First-principles data

According to r2SCAN+rVV10, Ba2Y3S6 (C2/m, monoclinic) has a states at the Fermi level of 0.25 per eV per atom.

At the r²SCAN level, RhIrZnGe (F-43m, cubic) shows a states at the Fermi level of 0.44 per eV per atom.

According to r²SCAN, La8Ir5Ag (I-4, tetragonal) has a states at the Fermi level of 0.27 per eV per atom.

According to r²SCAN, RhPdGa (I4mm, tetragonal) has a states at the Fermi level of 0.50 per eV per atom.

According to r²SCAN, Hf4Mn3Rh (P2/m, monoclinic) has a states at the Fermi level of 0.76 per eV per atom.

According to r²SCAN, MnNi2Rh3 (Cmmm, orthorhombic) has a states at the Fermi level of 1.07 per eV per atom.

According to r²SCAN, Pt3Zn (I4/mmm, tetragonal) has a states at the Fermi level of 0.69 per eV per atom.

At the r²SCAN level, Mn3AsN (I4/mcm, tetragonal) shows a states at the Fermi level of 0.092 per eV per atom.

According to r²SCAN, V8MoRu2 (C2/m, monoclinic) has a states at the Fermi level of 0.59 per eV per atom.

At the r²SCAN level, TiTaPd4 (P4/mmm) shows a states at the Fermi level of 0.33 per eV per atom.

At the r²SCAN level, Mg5Pd6Zn (Immm) shows a states at the Fermi level of 0.39 per eV per atom.

According to r²SCAN, Sc5Pd2Au (I4/mcm, tetragonal) has a states at the Fermi level of 0.82 per eV per atom.

At the r²SCAN level, Y2CoRhAl4 (Amm2) shows a states at the Fermi level of 0.64 per eV per atom.

According to r2SCAN+rVV10, InTe (P63/mmc) has a states at the Fermi level of 0.31 per eV per atom.

According to r²SCAN, ZrNiZnIn (F-43m, cubic) has a states at the Fermi level of 0.37 per eV per atom.

According to r²SCAN, Sc3Ni2Sn4 (C2/m, monoclinic) has a states at the Fermi level of 0.51 per eV per atom.